Calculated properties

r2SCAN on PBEsol geometries gives zinc atoms randomly occupying tantalum lattice sites in elemental tantalum in Im-3m, cubic (defect-to-lattice-site ratio 12.0:100) a DOS at E_F of 0.97 states/(eV atom).
r2SCAN ΔSCF on r2SCAN+rVV10 geometries predicts that a Cl atom (in Cl4Ta; bonded to Ta) of reacted TaCl5 (split into Cl4Ta (on Ga and O) and Cl (on Ga)) on pristine (010) facet of β-phase Ga₂O₃ (surface concentration Γ = 0.73 nm⁻²) (remark: its lab check passed, but had no case like this; the surface is metastable, as it has a lower form; other products may be lower) has a BE(Cl 2p3/2) relative to E_vac of the surface prior to adsorption (single-line experimental calibration) of 204.43 eV.
DFT-r2SCAN gives an O atom (bonded to 3 In and 1 Ga; 3.61 Å from the defect) at an O vacancy (charge +2; the missing O was bonded to 2 In and 2 Ga; nearest metals Ga at 2.3 Å, In at 2.3 Å, Ga at 2.4 Å, In at 2.6 Å and Ga at 3.4 Å) in amorphous In-Ga oxide (In:Ga = 3:1) (remark: such values missed their lab check; a learned potential made the glass; includes a lasting rearrangement of the glass) an oxygen-17 quadrupolar coupling C_Q of -2.68 MHz and an electric-field-gradient (EFG) asymmetry η of 0.70.
r2SCAN+rVV10 gives the reaction Sb(CH3)3(g) → Sb(CH3)2* + CH3* (dissociative adsorption; Sb(CH3)2 goes to the P atom and CH3 to the Ga atom) at the two atoms of one dimer (bare Ga and bare P) on clean GaP(001)-(2×4), heterodimer-terminated (in-plane supercell area of 2.36 nm²) a TS bond length of the new Sb-P bond of 2.74 Å, a TS bond length of the new C-Ga bond of 2.78 Å and a saddle-point distance R(Sb···C) of the bond broken in the reaction of 2.41 Å.
DD-r2SCAN predicts that C on Ge's site next to C on Ge's site in diamond-cubic Ge in Fd-3m (net spin 0 μB at charge 0 and 1 μB at charge -1) (remark: the pair isn't bound at some charges; one vibration describes it poorly; from an extrapolated curve; such barriers missed their lab check, and real ones can be far lower) has a classical electron trapping barrier from configuration-coordinate potential energy curves, defect charge 0 before capture of 0.38 eV, an E_b (Marcus), electron capture, q = 0 of 0.05 eV and a Marcus barrier for valence-band hole capture by the -1 charge state of 0.04 eV.
PBEsol ΔSCF on r2SCAN+rVV10 geometries gives a Si atom (in F3Si; bonded to 3 F, and to O of the surface) of reacted SiF4 (split into F3Si (on Hf and O) and F (on Hf)) on fluorinated monoclinic HfO₂(001) surface with 7.6 bridging F atoms per nm² (surface concentration Γ = 0.95 nm⁻²) (remark: its lab check passed, but had no case like this; one of several forms of this termination; the surface is metastable, as it has a lower form; other products may be lower) a BE(Si 2p3/2) relative to E_vac of the surface prior to adsorption (single-line experimental calibration) of 110.00 eV.
DFT-HSE06 predicts that Bi on Mg's site in MgAl2O4 spinel in Fd-3m has a lower limit of the stable charge states of -1 e.
DFT-HSE06 predicts that vanadium incorporated on the zinc sublattice in zinc-blende ZnS in F-43m, cubic (M_tot = 2 μ_B at q = +1, M_tot = 3 μ_B at q = 0) (remark: such values missed their lab check) has a lattice relaxation energy in charge state +1, starting from the relaxed structure of charge state 0 of 0.49 eV, a dimensionless Huang–Rhys coupling constant S for the defect relaxing in charge state +1 from its charge 0 geometry of 19, an effective harmonic phonon energy of the q = +1 potential energy curve in the +1/0 configuration coordinate diagram of 24 meV, a lattice relaxation energy in charge state 0, starting from the relaxed structure of charge state +1 of 0.48 eV, a dimensionless Huang–Rhys coupling constant S for the defect relaxing in charge state 0 from its charge +1 geometry of 19 and an effective harmonic phonon energy of the q = 0 potential energy curve in the +1/0 configuration coordinate diagram of 24 meV.
DFT-r2SCAN gives O-deficient site (V_O) with 2 H added, close to the a-HfO₂/a-In₂O₃ interface (within non-crystalline HfO₂, 2.0 Å from interface no. 1) (remark: one site in one model; includes a wider rearrangement of the stack; a lower structure may be missing; the passivant doesn't stay bonded at the defect; binding against interstitial H probably comes from the glass's unlike sites, not an attraction; not checked against measurements) an E_bind (>0 if bound) with respect to 2 separate H_i at 5.4 Å inside a-HfO₂, E_F at the a-In₂O₃ mid-gap of 0.59 eV.
PBEsol on r2SCAN geometries predicts that niobium incorporated on the titanium sublattice in titanium diboride in P6/mmm, hexagonal (element-rich limits at μ_i = μ_i(pure element) or where a vacancy formation energy reaches zero, other compounds neglected) (remark: not checked against measurements; may not be converged with the cell's size) has a Nb impurity formation energy in the Ti-rich limit, referenced to bulk Nb of 0.76 eV and a Nb impurity formation energy in the B-rich limit, referenced to bulk Nb of -2.63 eV.
DLPNO-CCSD(T)/CBS//B3LYP-D4 plus ωB97M-V/SMD solvation predicts that the reaction of F⁻ with SiF₃-CH₂F in water that breaks the Si-C bond (cluster model of an as-made or post-plasma low-k film) (associative pathway, 3 additional explicit waters, etchant concentration 1 mol/L) (remark: this method missed its lab check) has a ΔG‡(25 °C, largest rise from reactants or any earlier minimum) of 129.1 kJ/mol and a log10 of the pseudo-first-order Eyring rate constant per bond in s⁻¹ at 25 °C and 1 mol/L etchant of -9.8.
DFT-r2SCAN gives an O atom (bonded to 4 In; 3.39 Å from the defect) at an O vacancy (charge +2; the missing O was bonded to 4 In; nearest metals In at 2.0 Å, In at 2.6 Å, In at 2.6 Å, In at 2.7 Å and In at 3.6 Å) in amorphous indium gallium zinc oxide with an atomic ratio of In:Ga:Zn = 4:1:1 (remark: such values missed their lab check; a learned potential made the glass; includes a lasting rearrangement of the glass) an oxygen-17 quadrupolar coupling C_Q of -2.25 MHz and an electric-field-gradient (EFG) asymmetry η of 0.60.
r2SCAN+rVV10 gives a polar o-phase (Pca21) Hf₀.₅Zr₀.₅O₂ (011) film with 8 layers of metal ions and vacuum on both sides (-1.5% in-plane biaxial strain, no adsorbates, polar axis along [001], Hf and Zr on alternating planes) (remark: not checked against measurements; it may have no barrier to the lower form; only metastable) a cation Bader charge averaged over cation layer 7 (layer 1 at the positive polar face) of 2.64 e and a cation Bader charge averaged over cation layer 8 (layer 1 at the positive polar face) of 2.61 e.
DFT (LDA) predicts that HfO₂:Se in the polar Pca21 orthorhombic phase, 1.56% anion-site substitution (Hf₃₂O₆₃Se simulation cell under stress-free conditions, homogeneous 180° switching through the Pbcm structure with oxygen crossing the metal-atom planes) (remark: the same calculation in r2SCAN+rVV10 missed its lab check; real films switch at far lower fields) has an ideal coercive field from the steepest point of the switching energy profile, forward of 16.4 MV/cm and an intrinsic coercive field from max. dE/dP along the path, backward switching of 16.3 MV/cm.
DFT (LDA) predicts that strontium and zirconium co-doped AlN, rocksalt phase, at 4.17% and 4.17% of the cation sites, respectively (no applied stress, one SQS realization with cell contents Al₄₄Sr₂Zr₂N₄₈) (remark: the same calculation in r2SCAN+rVV10 missed its lab check) has an energy above the wurtzite phase of 254.5 meV per formula unit.
DFT-r2SCAN gives an O atom (bonded to 2 In and 2 Zn; 3.66 Å from the defect) at an O vacancy holding one H (charge +1; as H on metal; the missing O was bonded to 1 In and 3 Zn; nearest metals Zn at 1.7 Å, Zn at 2.2 Å, In at 2.2 Å, Zn at 2.5 Å and Zn at 3.2 Å) in amorphous indium zinc oxide with an atomic In:Zn ratio of 1:3 (remark: such values missed their lab check; a learned potential made the glass) an oxygen-17 quadrupolar coupling C_Q of -1.89 MHz and an electric-field-gradient (EFG) asymmetry η of 0.43.
DFT-r2SCAN predicts that an In atom (bonded to 4 O; 3.31 Å from the defect) at an O vacancy (charge +2; the missing O was bonded to 2 In and 2 Zn; nearest metals In at 2.2 Å, Zn at 2.2 Å, In at 2.4 Å, Zn at 2.5 Å and Zn at 3.2 Å) in amorphous indium zinc oxide with an atomic In:Zn ratio of 1:5 (remark: such values missed their lab check, which had only other elements; a learned potential made the glass; the structure isn't a minimum in HSE06; the sign means little, as η is near 1) has a ¹¹⁵In nuclear quadrupole coupling constant (C_Q) of 173 MHz and an electric-field-gradient (EFG) asymmetry η of 0.93.
DFT-r2SCAN predicts that cobalt at an interstitial site in tantalum(III) nitride in P-62m, hexagonal has a q_Bader(Co) of -0.49 e, an atomic magnetic moment of cobalt of 0 μ_B, a V_rel of 12.7 Å3, a nearest Co–N separation of 1.91 Å and a nearest Co–Ta separation of 2.12 Å.
DD-RSH-CAM predicts that copper incorporated on the lanthanum sublattice in hexagonal lanthanum sesquioxide in P-3m1, trigonal (remark: less sure for a partly filled d or f shell; r2SCAN misplaces the host's 4f levels; the host's gap may be too wide; this method missed its lab check) has a transition level ε(+/3+) measured from the VBM of 1.46 eV, a transition level ε(+/3+) measured down from the CBM of 4.77 eV, a transition level ε(−/+) measured from the VBM of 2.18 eV, a transition level ε(−/+) measured down from the CBM of 4.05 eV, a transition level ε(2−/−) measured from the VBM of 4.07 eV and a transition level ε(2−/−) measured down from the CBM of 2.16 eV.
DFT-HSE06 gives N_O point defect close to the interface of amorphous HfO₂ on amorphous InGaZn₄O₇ (site in the amorphous HfO₂ film, 2.8 Å off interface 2, bonds to 3 hafnium and 1 zinc) (remark: one site in one model; a metastable level; includes a wider rearrangement of the stack; not converged with the cell's size; this method missed its lab check) a (+4/+3) charge transition level above the a-HfO₂ VBM of 2.10 eV and a CTL (+4/+3) depth below the a-HfO₂ CBM of 3.45 eV.
rev-vdW-DF2//r2SCAN+rVV10 predicts that the reaction O-La(iPrCp)2* + O3 → O-La(iPrCp)(iPrCpO3)* (oxidant's insertion; following O-H* + La(iPrCp)3 → O-La(iPrCp)2* + iPrCpH; the grafted La is bonded to two O and two OH of the surface) on α-cristobalite SiO₂(101) with 4.9 Q3 silanols (single Si-OH) per nm² (A = 1.63 nm² per surface cell) (remark: not checked against measurements; a barrierless path may exist; a higher saddle may lie on the way; an electron probably moves on adsorption; one determinant describes ozone poorly; the reference surface relaxed to a lower form; the surface has already gained unpaired spins) has an E_a (relative to the adsorbed state) of 0.81 eV.
ωB97M-V//ωB97X-D3(BJ) predicts that the gas-phase ligand exchange MoCp2Cl2 + BH3 → MoHCp2Cl + BH2Cl (remark: not checked against measurements) has a H(TS) − H(separated reactants) at 298 K on the singlet (S = 0) surface of 44.3 kJ/mol.
TASK on r2SCAN+rVV10 geometries predicts that (001)-oriented polar orthorhombic Hf₀.₅Zr₀.₅O₂ (space group Pca2_1) between short-circuited tantalum-terminated TaN(111) electrodes (abrupt-interface monodomain model, ordered alloy 8 cation planes thick, TaN (rock salt) epitaxially strained to the film, P vs. cubic fluorite, added N coverage of 1/2 per outermost cation at the upper interface, P toward the upper interface) (remark: the same calculation in HSE06 missed its lab check; an electrode reconstructed; the film became distorted at an interface) has an E_C − E_F at the interface that the polarisation points away from of 1.34 eV, an E_C − E_F at the interface that the polarisation points towards of 1.32 eV, a Schottky barrier for holes Φ_Bp (P away from the contact) of 3.98 eV and a p-type Schottky barrier with polarisation pointing towards the interface of 4.00 eV.
DFT (LDA) predicts that lithium and tantalum co-doped AlN, rocksalt phase, at 4.17% and 4.17% of the cation sites, respectively (no applied stress, one SQS realization with cell contents Al₄₄Li₂Ta₂N₄₈) (remark: the same calculation in r2SCAN+rVV10 missed its lab check) has an energy above the wurtzite phase of 136.0 meV per formula unit.